Calculations on a C atom (bonded to 3 H and N; one of 4 alike) of intact adsorbed Mo(NtBu)2(NMe2)2 on clean Mo(110) (areal coverage of 0.65 per square nanometer) with r2SCAN ΔSCF on r2SCAN+rVV10 geometries (remark: its lab check passed, but had no case like this; at best metastable, as a reacted form is lower) yield a core-level C 1s binding energy (from the Fermi level, calibrated to one measured line) of 285.46 eV. With PBEsol ΔSCF on r2SCAN+rVV10 geometries, we obtain for a C atom (in C2H8AlN2; bonded to 3 H and C) of the adsorbed product of the step N-AlEt2* + N2H4 → N-AlEt(NHNH2)* + C2H6 (earlier: AlEt3 monomer binds at N-H and loses Et as C2H6) on AlN(10-10), with one NH2 on each top Al and one H on each top N (coverage 1.08 per nm²) (remark: its lab check passed, but had no case like this; the product may have lower forms) a core-level C 1s binding energy (from the vacuum level of the adsorbate-free surface, calibrated to one measured line) of 288.89 eV. Calculations on a C atom (bonded to 3 H and C) of intact adsorbed HNEtMe on clean (0001) face of Al2O3 in the alpha phase (areal coverage of 0.73 per square nanometer) with r2SCAN ΔSCF on r2SCAN+rVV10 geometries yield a core-level C 1s binding energy (from the vacuum level of the adsorbate-free surface, calibrated to one measured line) of 290.34 eV. With r2SCAN ΔSCF on r2SCAN+rVV10 geometries, we obtain for a C atom (in C10H16, which has no bond to the surface; bonded to 3 C; one of 4 alike) of reacted Sr(C5Me5)2 (split into C10H15Sr (on O) and C10H16 (with H from the slab, with no bond to the surface)) on (101)-oriented α-cristobalite SiO2 with a single-silanol surface concentration of 4.9 × 10¹⁴ cm⁻² (areal coverage of 0.61 per square nanometer) (remark: its lab check passed, but had no case like this; other products may be lower) a core-level C 1s binding energy (from the vacuum level of the adsorbate-free surface, calibrated to one measured line) of 289.55 eV.